Calculated properties

Calculations on Na substituting for Mo in 2H-MoS2 [P63/mmc] (1 in 18) with B3LYP yield a net spin moment of the cell of 1 μB and a largest spin moment on one atom of 0.161 μB.